With r2SCAN+U, we obtain for triclinic Na$_3$TiP$_3$O$_9$N (P1, triclinic) an electron DOS effective mass of 11 m0, an effective density of states in the conduction band at 300 K of 9e+20 cm⁻³, an energy offset of the next same-spin conduction band of 0.00 eV, a separation between E$_c$↑ and E$_c$↓ of 0.63 eV, a hole density-of-states effective mass of 15 m0 and an effective density of states in the valence band at 300 K of 1.5e+21 cm⁻³.

With r2SCAN+rVV10, we obtain for tetragonal Cs$_5$CoO$_2$Te (P4/mmm, tetragonal) a number of 5p electrons per cesium atom in filled states of 5.9, a barycentre of the filled part of the Cs 5p band referenced to the valence band edge E$_v$ of -10.06 eV, a number of 3d electrons per cobalt atom in filled states of 7.5, a barycentre of the filled part of the Co 3d band referenced to the valence band edge E$_v$ of -1.81 eV, a number of 2p electrons per oxygen atom in filled states of 5.3 and a barycentre of the filled part of the O 2p band referenced to the valence band edge E$_v$ of -3.36 eV.

With r2SCAN+rVV10, we obtain for BaBi4O6Cl2 (I4/mmm) a number of 5p electrons per barium atom in filled states of 5.9, a centre of gravity of the occupied Ba 5p states with respect to the Fermi energy of -10.35 eV, a number of 6s electrons per bismuth atom in filled states of 1.7, a centre of gravity of the occupied Bi 6s states with respect to the Fermi energy of -9.93 eV, a number of 6p electrons per bismuth atom in filled states of 1.5 and a centre of gravity of the occupied Bi 6p states with respect to the Fermi energy of -4.67 eV.

Calculations on hexagonal ZrRhSn (P$\bar{6}$2c, hexagonal) with DFT-r2SCAN yield an absorptive part of the interband relative permittivity at 0.5 eV of 20, an absorptive part of the interband relative permittivity at 0.75 eV of 16, an absorptive part of the interband relative permittivity at 1 eV of 29, an absorptive part of the interband relative permittivity at 1.25 eV of 24, an absorptive part of the interband relative permittivity at 1.5 eV of 23 and an absorptive part of the interband relative permittivity at 2 eV of 24.

With r2SCAN+rVV10, we obtain for trigonal LaY$_2$As$_3$ (P$\bar{3}$m1, trigonal) an absorptive part of the interband relative permittivity at 3 eV of 9.2 and an absorptive part of the interband relative permittivity at 5 eV of 9.6.

With DFT-r2SCAN, we obtain for dirhodium trioxide(II) a shortest Rh–O distance of 1.99 angstrom.

Calculations on orthorhombic Hf$_2$Ir$_3$Pt$_3$ (Pmmm, orthorhombic) with DFT-r2SCAN yield an elastic constant C$_{11}$ of 436 GPa, an elastic constant C$_{12}$ of 190 GPa, an elastic constant C$_{13}$ of 206 GPa, an elastic constant C$_{22}$ of 437 GPa, an elastic constant C$_{23}$ of 202 GPa and an elastic constant C$_{33}$ of 427 GPa.

With DFT-HSE06, we obtain for tetragonal SmBiO$_2$Br$_2$ (P4mm, tetragonal) (remark: 4f levels left out) a calculated direct band gap of 3.61 eV.

Calculations on tetragonal TaNb$_6$Ru (I4/mmm, tetragonal) with DFT-r2SCAN yield a number of 5d electrons per tantalum atom in filled states of 4.0, a centre of gravity of the occupied Ta 5d states with respect to the Fermi energy of -1.82 eV, a number of 4d electrons per niobium atom in filled states of 4.2, a centre of gravity of the occupied Nb 4d states with respect to the Fermi energy of -1.88 eV, a number of 4d electrons per ruthenium atom in filled states of 7.2 and a centre of gravity of the occupied Ru 4d states with respect to the Fermi energy of -2.68 eV.

With DFT-r2SCAN, we obtain for tetragonal Sr$_2$CaZn$_3$ (P4/mmm, tetragonal) a real part of the dielectric function at 633 nm of -6.5 and a dielectric loss factor ε″ at 633 nm wavelength of 11.

Calculations on orthorhombic CuZnSnO$_4$ (Imma, orthorhombic) with r2SCAN+U yield a principal EFG component V$_{zz}$ at the Cu site of -17.6 ×10²¹ V/m², a copper electric field gradient (EFG) asymmetry parameter of 0.03, an absolute value of eQV_zz/h at the copper nucleus of 93.4 MHz, a highest Cu NQR frequency of 46.7 MHz, a principal EFG component V$_{zz}$ at the Zn site of -0.45 ×10²¹ V/m² and a zinc electric field gradient (EFG) asymmetry parameter of 0.58.

With r2SCAN with spin–orbit coupling, we obtain for tetragonal Nb$_2$Co$_2$Ir (P4/mbm, tetragonal) a magneto-crystalline anisotropy energy density K$_{MCA}$ of -0.95 MJ/m³ and a magnetic anisotropy energy (MAE) of -0.21 meV per magnetic atom.

Calculations on tetragonal K$_3$Sr$_2$Cl$_7$ (I4/mmm, tetragonal) with DFT-HSE06 yield a calculated direct band gap of 5.78 eV and a calculated fundamental gap including spin–orbit effects of 5.68 eV.

Calculations on tetragonal Rh$_2$TiAl (I4/mmm, tetragonal) with DFT-r2SCAN yield an absorptive part of the interband relative permittivity at 3 eV of 21 and an absorptive part of the interband relative permittivity at 5 eV of 11.

With DFT-r2SCAN, we obtain for orthorhombic SrPbGeO$_4$ (P2$_1$2$_1$2$_1$, orthorhombic) a cell volume per atom of 15.7 A^3/atom.

Calculations on BiCmBr6 (C2) with r2SCAN+rVV10 yield a number of 4p electrons per bromine atom in filled states of 5.3 and a barycentre of the filled part of the Br 4p band referenced to the valence band edge E$_v$ of -1.49 eV.